According to PBEsol ΔSCF on r²SCAN+rVV10 geometries, an F atom (in F5Mo; bonded to Mo, and to Hf of the surface; one of 3 alike) of the adsorbed product of the step O-H* + MoF6 → O-MoF5* + HF on hydroxylated monoclinic HfO2(-111), with 2.3 terminal OH and 2.3 bridging OH per nm² (coverage 0.76 per nm²) (remark: its lab check passed, but had no case like this; the product may have lower forms) has a F 1s binding energy (referenced to the vacuum level of the adsorbate-free surface, calibrated to one measured line) of 689.91 eV.